Computed values

We ran TASK on PdCuTe4 (P2/m, monoclinic) and found that its DOS within ~0.4 eV of EF is 0.482 states/eV per atom.

When As substituting for S in UOS (P4/nmm) (1 in 8) is calculated with optPBE-vdW (remark: doubtful), the DOS within ~0.4 eV of EF is 1.688 states/eV per atom and the degree of spin polarisation around EF is 90.35 %.

We ran LDA on a neutral V vacancy in HfVMn4 (F-43m) (24-atom cell) and found that its DOS within ~0.4 eV of EF is 1.628 states/eV per atom, its degree of spin polarisation around EF is 10.12 %, its total spin moment per cell is 7.447 Bohr magnetons and its largest on-site spin moment is 0.548 Bohr magnetons.

We ran HISS on a neutral Ag vacancy defect (site 1 of 2) in Y4Ag3Ga (R-3m, rhombohedral) (32 atoms/cell) and found that its DOS within ~0.4 eV of EF is 0.561 states/eV per atom.

We ran LDA on a Si dopant on a Ga site (next to 12 Ga) in AgGa7 (Fm-3m, cubic) (sublattice concentration 1/28) (remark: doubtful) and found that its DOS within ~0.4 eV of EF is 0.415 states/eV per atom.

We ran HSE06 on an Ag dopant on a Ga site in D019 Fe3Ga (sublattice concentration 1/6) and found that its DOS within ~0.4 eV of EF is 0.387 states/eV per atom, its degree of spin polarisation around EF is -46.22 %, its total spin moment per cell is 49.58 Bohr magnetons and its largest on-site spin moment is 2.977 Bohr magnetons.

We ran PBEsol on Pt3Te8 (R-3, rhombohedral) and found that its DOS within ~0.4 eV of EF is 0.512 states/eV per atom.

We ran optB88-vdW on a neutral Se vacancy defect (site 2 of 2) in ScSe (P63/mmc, hexagonal) (32 atoms/cell) and found that its DOS within ~0.4 eV of EF is 0.566 states/eV per atom.

When a Sn dopant on an In site (10-fold site) in Au6AgIn2Sb (Cm, monoclinic) (sublattice concentration 1/6) is calculated with HSE06, the DOS within ~0.4 eV of EF is 0.249 states/eV per atom.

We ran PBEsol on an As dopant on a P site in LaRhP (P63/mmc, hexagonal) (sublattice concentration 1/8) and found that its DOS within ~0.4 eV of EF is 0.748 states/eV per atom.

When Zr3Zn3N (Fd-3m, cubic) is calculated with r2SCAN+SOC, the DOS within ~0.4 eV of EF is 0.606 states/eV per atom.

We ran PBEsol on Nb3Se (Pm-3n) and found that its DOS within ~0.4 eV of EF is 0.553 states/eV per atom.